Simulation summary

crystal  space group  case  functional  remark  specific surface energy [J m-2]  measured
CsCl-type LuAu (110) surface  -  d_slab = 12.3 Å  DFT (r2SCAN)  -  1.16  -
face-centered cubic aluminium (311) surface  -  d_slab = 6.1 Å  PET-OMAD-S (machine-learned potential)  -  1.11  Al (Fm-3m): mean surface energy 1.14 J/m² (at 23-32% of melting temperature, possibly oxidized surface, void annealing)
rock-salt yttrium monoantimonide (001) surface  -  d_slab = 15.3 Å  DFT (PBEsol)  -  0.64  -
Ag2HgSiTe4  I-42m  (100) surface, 12.6 Å film  DFT (r2SCAN)  -  0.35  -
Sc2O3  R-3c  (0001) surface, 7.2 Å film  PET-OMat-S+D3(BJ) (machine-learned potential)  -  1.55  -
MgZn2Se3  P3m1  (11-20) surface, 8.1 Å film  DFT (r2SCAN)  -  0.44  -
PdNi (112̄0) surface  P6̄m2  d_slab = 9.3 Å  MACE-MPA-0 (machine-learned potential)  -  1.62  -
NaSb (001) surface  P2₁/c  d_slab = 11.0 Å  DFT (PBEsol)  -  0.23  -
ThSbTe (100) surface  P4/nmm  d_slab = 8.8 Å  PET-OMat-S (machine-learned potential)  -  0.67  -
alpha-zirconium monosilicide (010) surface  Pnma  d_slab = 5.7 Å  DFT (PBE)  -  1.78  -
B2 NiAl  Pm-3m  (110) surface, 8.2 Å film  DFT (PBEsol)  doubtful: it includes the strain energy of another functional's geometry  1.84  -
B2 cobalt monoaluminide (110) surface  -  d_slab = 12.0 Å  revPBE  doubtful: it includes the strain energy of another functional's geometry  1.97  -